DFT results

amorphous InGaZnO4 of low density (4.75 g/cm³), Zn atom (with a share of the trapped electrons; neighbours O at 1.96, 1.98 and 2.12 Å; nearest metal In at 2.58 Å; 1.74 Å from the defect) at an O vacancy (charge 0; the missing O was bonded to 1 In, 1 Ga and 1 Zn; nearest metals In at 1.5 Å, Zn at 1.7 Å, Ga at 2.7 Å, Zn at 2.9 Å and Zn at 3.5 Å) by LAK on r²SCAN geometries (remark: such values missed their lab check; a learned potential made the glass; includes a lasting rearrangement of the glass) => ⁶⁷Zn quadrupolar coupling constant C_Q 16.1 MHz, asymmetry parameter of the nuclear quadrupole interaction 0.72